A surface Ga atom (bonded to H and 3 N; 0.2 Å above the adsorbate-free surface's top heavy atom) beside the adsorbed product of the step H2 → H* + H* (H2 dissociates at a bond to H) on clean (101̄0) surface of GaN (surface coverage 1.01 nm⁻²) was studied in r2SCAN+rVV10 (remark: the product may have lower forms), where its bonded Ga–H distance equals 1.55 Å, its d_min(Ga–N) equals 1.97 Å and its length of the longest gallium–nitrogen bond equals 1.98 Å.